Computed values

[DFT-r2SCAN] BaGe2 in P-3m1, (01-11) surface: surface energy = 0.53 J/m²
[DFT-HSE06] MgAl2Se4 in R-3m: calculated band gap = 2.05 eV
[r²SCANh] KNaHg₂Sb₂Te₆ in Pmn2₁, #31: calculated band gap = 1.68 eV
[r²SCAN with the gap of HSE06, with independent particles] Ca₂LaBiTe₂ in P-3m1, #164, gap: HSE06, wavelength: 237, period: 100, width: 30, height: 150: film's refractive index n at 237 nm = 2.32, film's extinction coefficient k at 237 nm = 2.00